{"formula": "YScN2", "sg": "C2, #5", "case": "-2% biaxial strain in the (010) plane", "xc": "DFT (r2SCAN)", "energy relative to the unstrained cell [meV/atom]": 14.68, "mean in-plane stress, positive in tension [GPa]": -8.970}